Computed values

Crystal; Space group; Case; Theory; Remark; Electron affinity [eV]; observed
aluminum vanadium carbide (AlVC2); P3m1; (11-20)-oriented surface, 8.5 Å thick layer; rev-vdW-DF2; -; 4.3; -
GeSb2Te4; -; neutral tellurium monovacancy (next to 3 Ge and 3 Sb) in a sheet, 28-atom simulation cell; HSE06@PBE; doubtful; 4.0; -
4H-SiC; P63mc; (10-10)-oriented surface, 5.4 Å thick hydrogen-passivated film; PBE+D3; -; 1.9; -
wurtzite SiGe; P63mc; (10-10)-oriented surface, 6.8 Å thick hydrogen-passivated film; HSE06@PBE; -; 3.2; -
In2PSb; R3m; (11-20)-oriented surface, 8.8 Å thick layer; PBEsol+D3(BJ); -; 3.8; -
α-Ga2O3; -; (0001)-oriented surface, 9.1 Å thick layer; GGA-PBE; -; 4.2; Ga2O3 (C2/m): electron affinity 4 eV
Bi2O2Se; I4/mmm; (101)-oriented surface, 7.4 Å thick layer; HSE06@PBE; -; 2.7; -
Si6As5P; -; freestanding sheet; GGA-PBEsol; doubtful; 4.0; -